{"formula": "monoclinic HfO2", "sg": "P21/c", "case": "interstitial W, charge -3, spin 1/2, about C1 symmetry, nucleus: O with 3 Hf at 2.01 to 2.15 Å, 3.14 Å from the atom with the most spin", "xc": "DD-PBE0 on HSE06 geometries", "remark": "this charge is never the stable one", "¹⁷O Fermi contact term [MHz]": -17.8, "A_dip(¹⁷O) (A∥ = A_iso + 2A_dip) [MHz]": -5.33, "nuclear quadrupole coupling constant of ¹⁷O [MHz]": 1.28, "site spin magnetisation (Voronoi-cell integration) [electrons]": 0.051}
{"formula": "monoclinic ZrO2", "sg": "P21/c", "case": "Cl on O's site, charge 0, spin 1/2, on the O site with 3 Zr at a mean 2.09 Å, about C1 symmetry, nucleus: O with 4 Zr at 2.10 to 2.30 Å, 2.1 Å from the atom with the most spin", "xc": "PBEsol on HSE06 geometries", "¹⁷O Fermi contact term [MHz]": 2.28, "A_dip(¹⁷O) (A∥ = A_iso + 2A_dip) [MHz]": -5.77, "nuclear quadrupole coupling constant of ¹⁷O [MHz]": -0.36, "site spin magnetisation (Voronoi-cell integration) [electrons]": 0.065}
{"formula": "low quartz (silica)", "case": "F–B complex (F_{O}–B_{Si}), charge -1, spin 1/2, about C1 symmetry, nucleus: O with 2 Si at 1.61 Å, 3.91 Å from the atom with the most spin", "xc": "HSE06", "remark": "this charge is never the stable one", "¹⁷O Fermi contact term [MHz]": -4.71, "A_dip(¹⁷O) (A∥ = A_iso + 2A_dip) [MHz]": -0.66, "nuclear quadrupole coupling constant of ¹⁷O [MHz]": -5.34, "quadrupole asymmetry parameter": 0.31, "site spin magnetisation (Voronoi-cell integration) [electrons]": 0.004, "s-projected spin magnetization within the atom's PAW sphere [electrons]": 0.001}
{"formula": "cassiterite (tin dioxide)", "case": "N substitutional on O, charge 0, spin 1/2, about C2v symmetry, nucleus: O with 3 Sn at 2.06 to 2.07 Å, 2.93 Å from the atom with the most spin, mean of 4 alike, the lower in isotropic coupling's size of 2 such", "xc": "HSE06", "¹⁷O Fermi contact term [MHz]": -0.14, "A_dip(¹⁷O) (A∥ = A_iso + 2A_dip) [MHz]": -1.55, "nuclear quadrupole coupling constant of ¹⁷O [MHz]": 6.51, "quadrupole asymmetry parameter": 0.14, "site spin magnetisation (Voronoi-cell integration) [electrons]": 0.006, "p contribution to the site's PAW-sphere spin magnetisation [electrons]": 0.005}
{"formula": "bixbyite indium oxide", "case": "vacancy–Mg complex (v_{In}–Mg_{In}), charge 0, spin 1, on the In site with 6 O at a mean 2.18 Å and the In site with 6 O at a mean 2.19 Å, about C1 symmetry, nucleus: O with 1 O at 1.21 Å, with the most spin", "xc": "HSE06", "¹⁷O Fermi contact term [MHz]": -40.8, "A_dip(¹⁷O) (A∥ = A_iso + 2A_dip) [MHz]": 45.0, "nuclear quadrupole coupling constant of ¹⁷O [MHz]": -9.01, "quadrupole asymmetry parameter": 0.12, "site spin magnetisation (Voronoi-cell integration) [electrons]": 0.956, "s-projected spin magnetization within the atom's PAW sphere [electrons]": 0.015}
{"formula": "monoclinic IGZO", "sg": "P2/m, No. 10", "case": "H–vacancy complex (Hᵢ–v_{Zn}), Ga and Zn ordered in rows, charge 0, spin 1/2, about C1 symmetry, nucleus: O with 1 Ga at 1.94 Å and 3 In at 2.21 to 2.23 Å, 2.67 Å from the atom with the most spin", "xc": "r2SCAN on HSE06 geometries", "remark": "this charge is never the stable one; in a test radical the isotropic part was over 25% off the all-electron value", "¹⁷O Fermi contact term [MHz]": -5.95, "A_dip(¹⁷O) (A∥ = A_iso + 2A_dip) [MHz]": -8.32}
{"formula": "θ-Al2O3", "sg": "C2/m", "case": "N on O's site, charge 0, spin 1/2, on the O site with 3 Al at a mean 1.79 Å, about Cs symmetry, nucleus: O with 4 Al at 1.79 to 2.00 Å, 2.86 Å from the atom with the most spin, mean of 2 alike", "xc": "DD-PBE0 on HSE06 geometries", "¹⁷O Fermi contact term [MHz]": -0.97, "A_dip(¹⁷O) (A∥ = A_iso + 2A_dip) [MHz]": -1.23, "nuclear quadrupole coupling constant of ¹⁷O [MHz]": -0.93, "site spin magnetisation (Voronoi-cell integration) [electrons]": 0.005}
{"formula": "rutile (titanium dioxide)", "case": "Ga substitutional on Ti, charge 0, spin 1/2, about C1 symmetry, nucleus: O with 1 Ga at 2.04 Å and 2 Ti at 2.14 Å, with the most spin", "xc": "DD-PBE0 on HSE06 geometries", "¹⁷O Fermi contact term [MHz]": -41.4, "A_dip(¹⁷O) (A∥ = A_iso + 2A_dip) [MHz]": -122, "nuclear quadrupole coupling constant of ¹⁷O [MHz]": -12.7, "site spin magnetisation (Voronoi-cell integration) [electrons]": 0.820}
{"formula": "hexagonal La2O3", "sg": "P-3m1", "case": "interstitial H, charge 0, spin 1/2, about D3d symmetry, nucleus: O with 6 La at 2.72 to 2.74 Å and 1 H at 3.05 Å, 3.05 Å from the atom with the most spin, mean of 2 alike", "xc": "HSE06", "remark": "this charge is never the stable one", "¹⁷O Fermi contact term [MHz]": -1.47, "A_dip(¹⁷O) (A∥ = A_iso + 2A_dip) [MHz]": -1.66, "nuclear quadrupole coupling constant of ¹⁷O [MHz]": 0.53, "quadrupole asymmetry parameter": 0.00, "site spin magnetisation (Voronoi-cell integration) [electrons]": 0.008, "p contribution to the site's PAW-sphere spin magnetisation [electrons]": 0.008}
{"formula": "tetragonal strontium titanate", "sg": "I4/mcm, No. 140", "case": "Ti vacancy defect, charge -1, spin 1/2, about C1 symmetry, nucleus: O with 1 Ti at 1.76 Å and 4 Sr at 2.58 to 2.71 Å, 3.47 Å from the atom with the most spin", "xc": "DD-PBE0 on HSE06 geometries", "remark": "this charge is never the stable one; the state is in doubt; some of the distortion may be the host's own", "¹⁷O Fermi contact term [MHz]": -4.63, "A_dip(¹⁷O) (A∥ = A_iso + 2A_dip) [MHz]": -1.83, "nuclear quadrupole coupling constant of ¹⁷O [MHz]": 1.90, "site spin magnetisation (Voronoi-cell integration) [electrons]": 0.010}
{"formula": "monoclinic ordered Hf₀.₅Zr₀.₅O₂", "sg": "Pc, No. 7", "case": "La substitutional on Hf, polar orthorhombic phase, Hf and Zr in alternate (001) planes, charge 0, spin 1/2, about C1 symmetry, nucleus: O with 2 Hf at 2.13 to 2.20 Å, 1 Zr at 2.27 Å and 1 O at 2.28 Å, with the most spin", "xc": "HSE06", "remark": "a lower, rearranged state exists; the defect's images may have set the spin's place", "¹⁷O Fermi contact term [MHz]": -58.3, "A_dip(¹⁷O) (A∥ = A_iso + 2A_dip) [MHz]": -89.4, "nuclear quadrupole coupling constant of ¹⁷O [MHz]": -8.65, "quadrupole asymmetry parameter": 0.05, "site spin magnetisation (Voronoi-cell integration) [electrons]": 0.562, "s-projected spin magnetization within the atom's PAW sphere [electrons]": 0.011}
{"formula": "cubic carbon", "sg": "Fd3̄m, No. 227", "case": "substitutional O, charge +1, spin 1/2, about C3v symmetry, nucleus: O with 3 C at 1.53 Å, part of the defect, 2.11 Å from the atom with the most spin", "xc": "r2SCAN on HSE06 geometries", "remark": "in a test radical the isotropic part was over 25% off the all-electron value", "¹⁷O Fermi contact term [MHz]": -207, "A_dip(¹⁷O) (A∥ = A_iso + 2A_dip) [MHz]": -10.8}
{"formula": "orthorhombic disilicon dinitride oxide", "sg": "Cmc2₁, No. 36", "case": "vacancy–O complex (v_{N}–O_{N}), charge +1, spin 1/2, about C1 symmetry, nucleus: O with 2 Si at 1.61 to 1.64 Å, 1.61 Å from the atom with the most spin", "xc": "PBEsol on HSE06 geometries", "remark": "this charge is never the stable one", "¹⁷O Fermi contact term [MHz]": -32.7, "A_dip(¹⁷O) (A∥ = A_iso + 2A_dip) [MHz]": -11.3, "nuclear quadrupole coupling constant of ¹⁷O [MHz]": -4.60, "site spin magnetisation (Voronoi-cell integration) [electrons]": 0.071}
{"formula": "wurtzite ZnO", "sg": "P63mc", "case": "Cu on Zn's site next to N on O's site, charge +2, spin 1, about Cs symmetry, nucleus: O with 4 Zn at 1.94 to 1.97 Å, 2.89 Å from the atom with the most spin, mean of 2 alike", "xc": "r2SCAN on HSE06 geometries", "remark": "in a test radical the isotropic part was over 25% off the all-electron value", "¹⁷O Fermi contact term [MHz]": -3.09, "A_dip(¹⁷O) (A∥ = A_iso + 2A_dip) [MHz]": -1.55}
{"formula": "β-gallium oxide", "case": "Ga vacancy defect, charge 0, spin 1/2, on the Ga site with 4 O at a mean 1.84 Å, about C1 symmetry, nucleus: O with 3 Ga at 1.84 to 1.92 Å, 2.56 Å from the atom with the most spin", "xc": "HSE06", "remark": "this charge is never the stable one", "¹⁷O Fermi contact term [MHz]": -4.94, "A_dip(¹⁷O) (A∥ = A_iso + 2A_dip) [MHz]": -2.73, "nuclear quadrupole coupling constant of ¹⁷O [MHz]": 6.91, "quadrupole asymmetry parameter": 0.09, "site spin magnetisation (Voronoi-cell integration) [electrons]": 0.013, "s-projected spin magnetization within the atom's PAW sphere [electrons]": 0.001}